PET-MAD-S 1.6 (machine-learned potential) run on ordered Ge₀.₁₂₅Si₀.₈₇₅ (P-43m, no. 215), (001) in-plane biaxial strain of -3.6%, no out-of-plane cell relaxation finished: strain energy = 35.25 meV atom⁻¹, ⟨σ∥⟩ (tension positive) = -8.364 GPa
PET-OMat-S (machine-learned potential) run on ordered Ge₁.₅Si₁.₅N₄ (C2, no. 5), (010)-plane biaxial strain: -1.2% finished: cell volume per atom = 10.5 Å³/atom
r²SCAN+rVV10 run on PbInAsI₂ (P-6m2, no. 187) finished: density of electronic states g(E) within roughly 0.2 eV on either side of the Fermi level = 0.041 states/eV per atom
DFT (PBE) run on RuSi₂ (ruthenium silicide) (Fm-3m, no. 225), constrained to the CoSi₂ lattice finished: density of electronic states g(E) within roughly 0.2 eV on either side of the Fermi level = 0.595 states/eV per atom, ⟨vF⟩ = 6.584 10⁵ m/s
PBE+D3 run on GaAlS₃ (gallium aluminum sulfide) (Cm, no. 8) (remark: doubtful: it includes the strain energy of another functional's geometry) finished: E_form = -0.93 eV atom⁻¹
EAM (force field) run on intermetallic Fe₇Pd (Im-3m, no. 229) finished: vL (polycrystal) = 5.684 km s⁻¹, polycrystalline shear wave velocity = 2.977 km s⁻¹, elastic-constant Debye temperature TD = 432.6 K
GFN1-xTB (tight binding) run on Si₂GeN₄ (P2₁/m, no. 11) finished: hole effective mass (harmonic mean over directions) = 2.068 m₀
DFT (r2SCAN) run on Cd₂AsI (P-6m2, no. 187), at a pressure of 0.5 GPa finished: cell volume per atom = 27.1 Å³/atom
GFN1-xTB (tight binding) run on B4As3Sb (Cm), -2% biaxial strain in the (001) plane finished: calculated band gap = 0.65 eV
DFT (r2SCAN) run on GeSi6C (Pm), +2.4% uniaxial strain along [010] finished: density of electronic states g(E) within roughly 0.2 eV on either side of the Fermi level = 0.061 states/eV per atom
PBE0@PBE run on GeSb₂SeTe₃, free-standing 2D crystal, uniaxial strain of +2% parallel to the shortest primitive vector (remark: doubtful) finished: conduction band minimum below the vacuum level = 4.91 eV
PET-OMAD-S (machine-learned potential) run on Y₂Sc₃N₅ (yttrium scandium nitride) (Immm, no. 71) finished: cell volume per atom = 12.4 Å³/atom
SevenNet-0 (machine-learned potential) run on rock-salt SrTe, +2.4% strain applied along the [001] axis finished: cell volume per atom = 38.7 Å³/atom
PET-OMAD-S (machine-learned potential) run on AlScBN₃ (P3m1, no. 156) (remark: without LO-TO splitting) finished: highest Γ-point phonon frequency = 1030 cm-1
PBE+D3(BJ) run on intermetallic AgCu₂Al (P3m1, no. 156) (remark: doubtful: it includes the strain energy of another functional's geometry) finished: E_form = -0.05 eV atom⁻¹
HSE06@PBE run on GaTe (gallium telluride), free-standing 2D crystal, constrained to the GaSe lattice finished: conduction band minimum below the vacuum level = 3.31 eV
DFT (PBEsol) run on MnFeCo6 (Fm-3m) (remark: doubtful: it includes the strain energy of another functional's geometry) finished: E_form = 0.08 eV atom⁻¹
DFT (r2SCAN) run on intermetallic Ti₂VCu₃ (P3m1, no. 156), at a pressure of 2 GPa finished: cell volume per atom = 13.4 Å³/atom
DFT (PBE) run on intermetallic Ag₄CuInSn₂ (Pm, no. 6), (010)-plane biaxial strain: -1% finished: density of electronic states g(E) within roughly 0.2 eV on either side of the Fermi level = 0.316 states/eV per atom, ⟨σ∥⟩ (tension positive) = -0.732 GPa
PBE+D3(BJ) run on δ-SnAu finished: elastic-constant Debye temperature TD = 164.8 K
DFT (LDA) run on intermetallic Mg₂Ni₃Ga (R-3m, no. 166) finished: E_form = -0.36 eV atom⁻¹
PBE+SOC run on ordered W₀.₅Mo₀.₅Se₂, free-standing 2D crystal, biaxially strained in plane by -0.5% finished: ionization energy = 5.01 eV
MACE-MPA-0 (machine-learned potential) run on CrWN₂ (chromium tungsten nitride) (P6₃/mmc, no. 194) finished: E_form = -0.38 eV atom⁻¹
DFT (PBE) run on PbGe (lead germanide) (F-43m, no. 216), constrained to the PbSn lattice finished: bulk modulus B0 = 13 GPa
DFT (PBEsol) run on intermetallic Mn₃Sn (P6₃/mmc, no. 194) (remark: doubtful: it includes the strain energy of another functional's geometry) finished: E_form = 0.16 eV atom⁻¹
DFT (PBE) run on intermetallic RuRh (C2, no. 5), (010)-plane biaxial strain: -0.5% finished: density of electronic states g(E) within roughly 0.2 eV on either side of the Fermi level = 0.956 states/eV per atom
SevenNet-0+D3(BJ) (machine-learned potential) run on SnZn₂CdSe₂Te₂ (Cmm2, no. 35) (remark: doubtful: it relaxed to a cell whose proportions differ from the given one's by over 8%) finished: Voigt–Reuss–Hill shear modulus = 3.81 GPa, Young's modulus E in the Hill approximation = 10.97 GPa, Voigt-Reuss-Hill Poisson ratio ν_VRH = 0.441, vL (polycrystal) = 2.564 km s⁻¹, polycrystalline shear wave velocity = 0.834 km s⁻¹, elastic-constant Debye temperature TD = 91.56 K
DFT (r2SCAN) run on linnaeite (Co₃S₄) (remark: doubtful: it includes the strain energy of another functional's geometry) finished: E_form = -0.50 eV atom⁻¹ [lab value: formation enthalpy = -359 kJ/mol (cubic, 298 K)]
hybrid DFT (HSE06) run on GeSSe, sheet, +2.4% uniaxial strain in its plane, at right angles to a shortest lattice vector, other dimensions held finished: calculated min. direct gap = 1.389 eV
WC run on PbHfO2F2 (R3m) finished: CBM effective mass = 0.46 m₀
SevenNet-0 (machine-learned potential) run on ScCu₂InO₄ (scandium copper indium oxide) (P2/m, no. 10), -4.5% strain applied along the [100] axis finished: strain energy = 10.53 meV atom⁻¹, σ (uniaxial, tension positive) = -5.352 GPa
PBE+rVV10L run on Sc₂AlSb₃ (scandium aluminum antimonide) (P-6m2, no. 187) finished: density of electronic states g(E) within roughly 0.2 eV on either side of the Fermi level = 0.323 states/eV per atom